{"compound": "RhAuBi4", "space_group": "I422", "method": "MACE-MPA-0 (machine-learned potential)", "Voigt–Reuss–Hill shear modulus [GPa]": 10.06, "modulus of elasticity (Hill average) [GPa]": 28.82, "elastic tensor component C11 [GPa]": 95.13, "elastic tensor component C12 [GPa]": 59.24, "elastic tensor component C13 [GPa]": 61.65, "elastic tensor component C33 [GPa]": 84.85}
{"compound": "RuTaO4", "space_group": "No. 14", "method": "DFT (PBE)", "remark": "doubtful: it includes the strain energy of another functional's geometry", "E_f [eV/atom]": -1.85}
{"compound": "SnMoS4", "system": "free-standing 2D crystal", "method": "DFT (r2SCAN)", "DOS within ~0.2 eV of EF [states/eV per atom]": 0.342}
{"compound": "RbMn3F12", "space_group": "No. 87", "method": "PBE+U", "E_f [eV/atom]": -2.26}
{"compound": "Bi2Sb2Se3Te3", "space_group": "No. 6", "system": "+3% shear strain between [100] and [010]", "method": "PBE0@PBE", "calculated direct band gap [eV]": 0.679}
{"compound": "Nd2MnO4", "space_group": "No. 139", "method": "SevenNet-0 (machine-learned potential)", "remark": "doubtful: it relaxed to a cell whose proportions differ from the given one's by over 8%", "V/N [Å³/atom]": 14.5}
{"compound": "MgCdZn2Te4", "space_group": "No. 115", "method": "PBE+D3", "V/N [Å³/atom]": 31.0}
{"compound": "GeSSe", "space_group": "No. 156", "method": "DFT (LDA)", "remark": "without LO-TO splitting", "ω_max(Γ) [cm-1]": 346}